DFT results

amorphous In-Ga-Zn oxide (In:Ga:Zn = 1:4:1), O atom (neighbours Ga at 1.86 Å (which has 5 O), Ga at 1.89 Å (5 O), In at 2.11 Å (5 O)), defect-free, quenched sample 7 / r2SCAN ΔSCF (remark: not checked against measurements; a learned potential made the glass) / ΔBE(O 1s) relative to the O mean in the defect-free film -0.27 eV